Computed values

| crystal | symmetry | theory | result |
|---|---|---|---|
| monoclinic Ga2GeSiO7 | Cm | DFT (PBEsol) | calculated E_gap 2.77 eV |
| monoclinic Zn2SSe | Cm | DFT (PBEsol) | m_h* (harmonic average over directions) 0.361 m0 |